Simulation summary

A zinc dopant on an indium site next to a nitrogen dopant on an oxygen site (ZnIn–NO) in cubic In2O3 (charge -1, spin 1/2, on the In site with 6 O at a mean 2.19 Å, about C1 symmetry, nucleus: In with 5 O at 2.15 to 2.28 Å and 1 N at 2.16 Å, 2.16 Å from the atom with the most spin) was studied in DD-PBE0 on HSE06 geometries, where its ¹¹⁵In nuclear quadrupole coupling constant equals -122 MHz and its spin-up minus spin-down electron count in the atom's Voronoi cell equals -0.005 electrons. A tungsten dopant on an indium site next to a lithium dopant on a zinc site (WIn–LiZn) in GaInO4Zn in P2/m (Ga and Zn ordered in rows, charge +1, spin 1/2, on the In site with 6 O at a mean 2.19 Å, about C1 symmetry, nucleus: In with 6 O at 2.13 to 2.29 Å, 3.34 Å from the atom with the most spin) was studied in DD-PBE0 on HSE06 geometries (remark: sensitive to the k-mesh), where its ¹¹⁵In nuclear quadrupole coupling constant equals 173 MHz and its spin-up minus spin-down electron count in the atom's Voronoi cell equals 0.017 electrons. Within DD-PBE0 on HSE06 geometries, In on Hf's site next to interstitial Cu in monoclinic HfO2 in P21/c (charge +1, spin 1/2, about C1 symmetry, nucleus: In with 7 O at 2.11 to 2.38 Å and 1 Cu at 2.51 Å, part of the defect, 2.51 Å from the atom with the most spin) is found to have a ¹¹⁵In nuclear quadrupole coupling constant of -110 MHz and a spin-up minus spin-down electron count in the atom's Voronoi cell of -0.003 electrons.